First-principles data

| Formula | Symmetry | Method | Remark | Result |
|---|---|---|---|---|
| Sr2TeCl2 | R-3m, no. 166 | LDA | - | average volume per atom 31.1 Å³/atom |
| CuZrP2 | P4/nmm, no. 129 | r2SCAN | - | calculated energy band gap 0.00 eV |
| Ti8SiC3 | R-3m, no. 166 | SevenNet-l3i5 (machine-learned potential) | - | average volume per atom 15.4 Å³/atom |
| Zn2SbV3O8 | R-3m, no. 166 | r2SCAN | not the ground state | calculated energy band gap 0.00 eV |